Simulation summary

When ordered GaAs₀.₂₅P₀.₇₅ [P4̄3m, cubic] (temperature: 300) is calculated with DFT (PBEsol), the lattice thermal conductivity κl parallel to c at room temperature from Boltzmann transport calculations with the PBEsol functional is 43.75 W/m-K.
We ran DFT (PBEsol) on Al₂ZnSe₂S₂ [C2, monoclinic] (temperature: 300) and found that its lattice thermal conductivity κl parallel to c at room temperature from Boltzmann transport calculations with the PBEsol functional is 8.82 W/m-K.